Task: estimate the DFT-PBE result for orthorhombic BaI2 (space group Pnma, #62).
Answer: frequency of the lowest Γ-point optical mode (negative values denote imaginary frequencies) 17.34 cm^-1

Task: estimate the DFT-r2SCAN result for WMoSe6 (space group P4/mmm).
Answer: volumetric mass density 5.260 g/cm^3, mean nearest-neighbor separation 2.454 Å, a-axis lattice constant 4.916 Å, c-axis length 9.845 Å and average of the 2 shortest interatomic distances from the Se site 2.459 Å

Task: estimate the SevenNet-0 (machine-learned potential) result for SnSi4Ge5 (space group Imm2).
Answer: Hill shear modulus 25.28 GPa and Young's modulus E in the Hill approximation 66.86 GPa

Task: estimate the DFT-PBE result for La2NP (space group R-3m, #166) ((0001) in-plane biaxial strain of -3%).
Answer: strain perpendicular to the (0001) plane 2.354 %

Q: What does DFT-PBEsol give for Zr4Al3C6 (space group P63/mmc, #194) (under uniaxial strain of +2% in the [11-20] direction)?
A: The V/N is 12 Å^3/atom.

Task: estimate the MACE-MPA-0 (machine-learned potential) result for InCu7O4 (space group C2/m, #12) ((001) in-plane biaxial strain of +3.6%).
Answer: V/N 15 Å^3/atom

Q: What does DFT-PBE give for ScTaSe2Te2 (space group P3m1) (on the lattice of ScTaS2Te2)?
A: The density of electronic states g(E) within roughly 0.2 eV on either side of the Fermi level is 0.644 states/eV per atom.

Q: What does revPBE give for ScAu2 (space group I4/mmm, #139)?
A: The density of electronic states g(E) within roughly 0.2 eV on either side of the Fermi level is 0.367 states/eV per atom and the mean Fermi speed is 5.693 10⁵ m/s.